First-principles data

r²SCAN+D3(BJ) gives GeClF₃ [Cmc2₁, orthorhombic] (pressure: 3 GPa) (remark: doubtful) a hole effective mass (harmonic mean over directions) of 3.036 mₑ.